Calculated properties

Calculations on Sb substituting for Si at the (211) twin boundary in C11b MoSi2 (substituting for Si 1.2 Å from the boundary plane, one solute atom per 0.85 nm²) with r2SCAN (remark: not checked against measurements) yield a segregation energy from a substitutional site in bulk MoSi2 (negative if bound) of -0.24 eV.